Computed values

Ge5SSe2Te2(0 1 0) surface (space group Cm, no. 8), 6.0 Å thick layer by HSE06 hybrid DFT (remark: doubtful: the cell's symmetry or starting geometry may have kept it from a lower structure) -> ionization potential 5.01 eV
C15 HfNi2, Co dopant on a Ni site, 1 of 16 replaced by GGA-PBE -> lattice constant a 6.916 Å, mean distance from the doped site to its 6 nearest neighbours 2.447 Å, change in volume per atom -0.221 %
GeSiN2O(1 0 0) surface (space group P2_1, no. 4), 9.7 Å thick layer by revPBE -> electron affinity 3.74 eV
CoNi3Si8 (space group Pm-3m, no. 221), neutral missing Ni atom, 24-atom host supercell, chemical potentials taken from the elemental phases by MACE-MPA-0 (machine-learned potential) -> defect formation energy 2.51 eV
Sc2Ge2Te5 (space group P-3m1, no. 164), P dopant on a Te site (next to 3 Sc), 1 of 20 replaced by rev-vdW-DF2 (remark: doubtful) -> lattice constant c 17.00 Å
scheelite hafnium germanate, neutral missing Ge atom, 24-atom host supercell, chemical potentials taken from the elemental phases by GGA-PBEsol -> defect formation energy 11.31 eV
SeS5 (space group C2, no. 5) by PBE+D3(BJ) -> mean distance from Se to its 2 nearest neighbours 2.258 Å, mean distance from S to its 2 nearest neighbours 2.120 Å
BiSbTe3 (space group R3m, no. 160) by PET-OMAD-S+D3(BJ) (machine-learned potential) -> energy of formation -0.17 eV per atom
trigonal LN(11-20) surface, 7.7 Å thick layer by optB88-vdW -> ionization potential 7.42 eV
TiSnS4 (space group C2/m, no. 12) by PBE+D3(BJ) -> volume 20.4 Å³ per atom
GeSiO4(1 0 0) surface (space group P-42_1m, no. 113), 8.7 Å thick layer by r2SCAN meta-GGA (remark: doubtful: it includes the strain energy of another functional's geometry) -> surface energy 1.27 J/m²
laitakarite (Bi4Se3), neutral C interstitial defect, Se-rich environment, 28 atoms per supercell by PBE+D3 -> defect formation energy 4.12 eV
Cu2InAlO4(10-10) surface (space group P-3m1, no. 164), 5.3 Å thick layer by DFT-LDA -> calculated smallest direct gap 1.211 eV
Ge2NBr (space group Pmn21) by optB88-vdW -> calculated band gap 0.98 eV
ScAlN2, film, in (11-20) orientation,, slab thickness ca. 9 Å, Miller indices {110} referred to the underlying cubic lattice by GGA-PBE -> ionization potential 3.78 eV
orthorhombic strontium zirconium oxide(1 0 0) surface (space group Pnma, no. 62), 8.7 Å thick layer by PET-MAD-S 1.6 (machine-learned potential) -> surface energy 1.38 J/m²
MgCdSe2(1 1 0) surface (space group I-42d, no. 122), 12.7 Å thick layer by PBE0@PBE -> ionization potential 7.02 eV
half-Heusler ScPdSb (space group F-43m) by GGA-PBEsol -> longitudinal speed of sound in a polycrystal 4.963 km/s, transverse speed of sound in a polycrystal 2.647 km/s, elastic Debye temperature 320.4 K
Ta2RuCo (space group P4/mmm, no. 123) by PET-OMat-S (machine-learned potential) (remark: not the ground state) -> volume 15.3 Å³ per atom
CdCO3 (cadmium carbonate) (space group Pnma, no. 62) by MACE-MPA-0 (machine-learned potential) -> energy of formation -1.50 eV per atom [measured: CdCO3 (R-3c): formation enthalpy = -750.6 kJ/mol]
Sn2Pt2S7Se (space group Cm, no. 8), 2D form, 1 ML by r2SCAN+D3(BJ) -> cleavage energy 0.31 J/m²
Ga3Al2P4As (space group Cm), (010) surface, 5.8 Å film by GGA-PBEsol -> surface energy 0.93 J/m²
Ti4AlC2Sb (space group P-6m2), Ga substituting for Al, 1 in 4 by GGA-PBEsol -> density of states within about 0.4 eV of the Fermi level 0.501 states/eV per atom
CaFCl (space group P6_3/mmc, no. 194), Sc dopant on a Ca site, 1 of 8 replaced by r2SCAN+D3(BJ)-ATM -> calculated widest gap near the Fermi level 5.147 eV, calculated gap between filled and empty levels 0.836 eV